Simulation summary

The reaction Mo(CO)6 → MoC6O6(NH2)* (in which the surface's Si-N bond parts, with what it took from the surface in brackets) on NH2-covered SiO2(101) in the α-cristobalite phase with an areal density of 4.9 NH2/nm² (1.63 nm² periodic slab model) was studied in ωB97M-V//r2SCAN+rVV10 (remark: r2SCAN+rVV10 missed its lab check on barriers; the slab has a lower form; the surface is metastable, as it has a lower form), where its activation energy E_a referenced to the adsorbed state equals 1.76 eV and its E_TS relative to the separated reactants equals 1.23 eV.
Bis(ethylcyclopentadienyl)ruthenium adsorbed on a full inhibitor layer of (dimethylamino)trimethylsilane (bound by SiMe3(NMe2) → SiC3H9* + C2H6N*; 0.8 per nm²) on bare amorphous HfO2 (1.19 nm² cell, gas at 10 Pa) was studied in transition-state theory on r2SCAN+rVV10 (remark: not checked against measurements; one patch of a glass that a learned potential made; with estimated vibrations), where its log10 of the equilibrium fractional coverage by the intact molecule at 250 °C, ignoring reactions equals -4.3.